Calculated properties

## Cu2ZnSiSe2Te2 (C2), In substituting for Zn, 25% In
PBEsol+D3(BJ) results
remark: doubtful
net μ_spin per cell: 0.167 μ_B
maximum local spin moment: 0.046 μ_B

## AgInGeO4 (I-4), neutral O interstitial, 28-atom cell
SOGGA11 results
remark: doubtful: the moment doesn't fit the electron count, so bands are partly filled on this k-mesh
net μ_spin per cell: 0.650 μ_B
maximum local spin moment: 0.163 μ_B

## Ca2Cu4AlGe3 (#21), manganese substitutional on copper (Mn_Cu) (site 3 of 3), 1 in 12
r2SCAN results
remark: doubtful
net μ_spin per cell: 3.827 μ_B

## rhombohedral LaAlO3, nickel substitutional on aluminum (Ni_Al), 12.5% Ni
LDA results
net μ_spin per cell: 1 μ_B
maximum local spin moment: 0.737 μ_B